Task: estimate the DFT (PBE) result for an ultrathin sheet of BeZnSi<sub>2</sub>C<sub>2</sub>S<sub>2</sub> (remark: doubtful: the cell and its end members may not have kept one structure).
Answer: energy of mixing from BeSiCS and ZnSiCS as such sheets -6.762 meV/atom